Calculated properties

Q: What does PBEsol give for an As substitutional on S in platinum(II) sulfide (PtS) [P42/mmc, tetragonal] (under -0.75% of biaxial strain in the (001) plane, 1 in 16)?
A: The energy of substitution is 1.34 eV.

Q: What does LDA give for a Ga substitutional on Ge in ordered Ge0.125Si0.875 [R3m, rhombohedral] (under +1% of biaxial strain in the (0001) plane ({111} on the underlying cubic axes), 1 in 4)?
A: The energy of substitution is 0.64 eV.

Q: What does PBEsol give for a Hf substitutional on Ta in scandium tantalate (ScTaO4) [Cmmm, orthorhombic] (under -3% of biaxial strain in the (100) plane ({110} on the underlying tetragonal axes), 1 in 4) (remark: doubtful)?
A: The energy of substitution is 0.59 eV.

Task: estimate the PBE+D3(BJ) result for a P substitutional on S in Pt3SSe5 [P3m1, trigonal] (1 in 4).
Answer: energy of substitution 0.22 eV

Q: What does vdW-DF2 give for a Zn substitutional on Ni in PtNiSi2 [Pmn21, orthorhombic] (1 in 8) (remark: doubtful: it includes the strain energy of another functional's geometry)?
A: The energy of substitution is 1.46 eV.

Task: estimate the PET-OMat-S (machine-learned potential) result for an In substitutional on Li (site 1 of 2) in Li3Mg3Ag2 [Amm2, orthorhombic] (1 in 12).
Answer: energy of substitution -0.32 eV

Task: estimate the PBEsol result for a La substitutional on Zr in t-zirconia (1 in 8).
Answer: energy of substitution 2.90 eV

Q: What does LAK give for a Cd substitutional on In in Au3AgIn [P3m1, trigonal] (1 in 6) (remark: doubtful: it includes the strain energy of another functional's geometry)?
A: The energy of substitution is 0.08 eV.